First-principles data

| Formula | Symmetry | Case | Theory | Remark | Static permittivity |
|---|---|---|---|---|---|
| SrCaHgF6 | #44 | - | DFT (PBEsol) | - | 9.3 |
| KLiPdCl6 | #149 | -2.4% biaxial strain in the (11-20) plane, other dimensions held | DFT (PBEsol) | - | 6.2 |
| ordered Cs0.5K0.5H | #160 | - | DFT (PBEsol) | - | 8.1 |
| ordered RbSe0.75S0.25 | #156 | - | DFT (PBEsol) | doubtful | 7.3 |
| calcium peroxide | #33 | -3% biaxial strain in the (001) plane | r²SCAN+D3(BJ)-ATM | - | 8.6 |
| SrBe2P2 | #139 | - | SOGGA11 | doubtful | 20.9 |
| Ca2SnO4 | Pbam | - | r²SCAN+D3(BJ)-ATM | - | 11.4 |
| Mg2Cd2Te3S | #8 | - | r2SCAN meta-GGA | - | 8.8 |
| Rb2Ca2SbBi | #99 | - | DFT (PBEsol) | - | 12.2 |
| Rb3ClI2 | #71 | - | r²SCAN+D3(BJ)-ATM | - | 5.9 |
| NaAg3Sr2S4 | Cm | - | DFT (PBEsol) | doubtful | 13.3 |
| Na2BaSnCl6 | #146 | - | DFT (PBEsol) | - | 10.0 |